Simulation summary

| Compound | Symmetry | System | Functional | Remark | Calculated E_gap [eV] | experiment |
|---|---|---|---|---|---|---|
| anti-rutile Ti2N(110) | - | 3.5 Å thick | r2SCAN meta-GGA | - | 0.00 | - |
| tetragonal SrMg4(101) | No. 87 | 12.8 Å thick | HSE06 hybrid DFT | - | 0.00 | - |
| La2CuZnSi2 | P-6m2 | - | HSE06 hybrid DFT | - | 0.00 | - |
| CaPt2AlGe | P4/nmm | (100) surface, 6.1 Å film | HSE06 hybrid DFT | - | 0.00 | - |
| tetragonal LaPtRhGe2(100) | No. 129 | 4.3 Å thick | HSE06 hybrid DFT | - | 0.00 | - |
| tetragonal YScPd2 | No. 123 | - | HSE06 hybrid DFT | - | 0.00 | - |
| rhombohedral Rb2AuCl(10-10) | No. 166 | 5.4 Å thick | DFT (PBEsol) | - | 2.63 | - |
| monoclinic CoPt3Ni4 | No. 5 | - | HSE06 hybrid DFT | - | 0.00 | - |
| HgGeS | - | (11-20) film, about 9 Å thick | HSE06 hybrid DFT | - | 0.88 | - |
| orthorhombic SrPdIn2Ga2 | No. 36 | - | BLYP | - | 0.00 | - |
| orthorhombic ordered In0.5Ga0.5Se0.25S0.75 | No. 42 | - | GW (G0W0@HSE06) | doubtful | 0.75 | - |
| Ru2Si | C2/m | (001) surface, 16.2 Å film | HSE12s | - | 0.00 | - |
| orthorhombic BaLaNO(100) | No. 29 | 3.7 Å thick | DFT (PBEsol) | - | 0.79 | - |
| orthorhombic ScZr2NbC4 | No. 74 | - | HSE06 hybrid DFT | - | 0.00 | - |
| hexagonal ordered CaZnSi0.5Ge0.5(11-20) | No. 187 | 8.4 Å thick | HSEsol | - | 0.66 | - |
| orthorhombic Rb2MgHF3(100) | No. 71 | 4.0 Å thick | HSE06 hybrid DFT | - | 4.60 | - |
| cubic Sr2AgBi | No. 225 | - | PBEsol+D3(BJ) | - | 0.00 | - |
| tetragonal CaZrP(100) | No. 129 | 10.2 Å thick | HSE06 hybrid DFT | - | 0.00 | - |
| RuPtNi2Al2 | P4mm | (110) surface, 7.9 Å film | HSE06 hybrid DFT | - | 0.00 | - |
| trigonal PtSSe | No. 164 | isolated sheet, 1L | DFT-LDA | - | 1.47 | - |
| hexagonal Zr2Si(10-10) | No. 189 | 19.0 Å thick | r2SCAN meta-GGA | - | 0.00 | bulk Zr2Si (tetragonal, I4/mcm): band gap = 0 eV (metallic, no gap) |
| HgGa2Po4 | I-42m | (101) surface, 11.0 Å film | HSE06 hybrid DFT | - | 1.09 | - |
| Zr2PdGa | P4/mmm | (110) surface, 10.7 Å film | r²SCAN+SOC | - | 0.00 | - |
| cubic TlCl(110) | No. 225 | 11.2 Å thick | sX-LDA | - | 2.50 | bulk TlCl (Pm-3m): band gap = 3.22 eV (indirect) |
| cubic K2MnH6(110) | No. 225 | 5.7 Å thick | DFT (PBEsol) | - | 2.17 | - |
| tetragonal VPt8(110) | No. 139 | 5.9 Å thick | HSEsol | - | 0.00 | - |
| monoclinic CuGaTeS | No. 9 | - | HSE06 hybrid DFT | - | 1.64 | - |
| Co3Ga4 | C2/m | - | r2SCAN meta-GGA | - | 0.00 | - |
| tetragonal YRh2GaSi(100) | No. 129 | 6.1 Å thick | HSE06 hybrid DFT | - | 0.00 | - |
| monoclinic K2CdSbH(100) | No. 11 | 21.2 Å thick | HSE06 hybrid DFT | - | 1.30 | - |
| LaAs2 | P21/c | (010) surface, 6.8 Å film | DFT (PBEsol) | - | 0.00 | - |
| hexagonal Hf4AlC2Se(11-20) | No. 187 | 6.6 Å thick | DFT (PBEsol) | - | 0.00 | - |